Compound	Case	Method	Binding energy of the Pt 4f7/2 photoemission line (zero at the Fermi level, calibrated using one measured line) [eV]	Platinum 4f7/2 core-electron binding energy shift (ΔCEBE) from the same level in the substrate [eV]
pristine platinum (111) substrate	surface Pt atom (bonded to 9 Pt, and to Cl of the adsorbate; level with the adsorbate-free surface's top heavy atom; one of 3 alike) beside adsorbed atomic Cl, areal coverage of 0.94 per square nanometer	RPBE ΔSCF on r²SCAN+rVV10 geometries	70.93	-0.13